Q: What does r2SCAN+rVV10 give for Cr₂Se₂ClI (Pmm2) (+3% equibiaxial strain in (001), other strain components zero)?
A: The largest spin moment on one atom is 3.198 μB, the energy relative to the unstrained cell is 17.29 meV/atom and the mean in-plane stress, positive in tension is 3.600 GPa.